Simulation summary

formula & space group & system & theory & result & expt. \\
\hline
V$_{2}$Mn & I4/mmm, tetragonal & under biaxial strain of -0.5% in the (110) plane & HISS & calculated E$_{gap}$ 0.00 eV & - \\
CaCl2 & R-3m & - & r²SCAN+D3(BJ) & lowest zone-centre optic mode frequency (negative when imaginary) 172.1 cm-1; isotropic average of the lattice thermal conductivity tensor at 300 K 3.262 W/(m K); average lattice thermal conductivity of the isotopically pure crystal at 300 K 3.295 W/(m K) & CaCl2 (Pnnm): thermal conductivity 0.04 W/(cm K) \\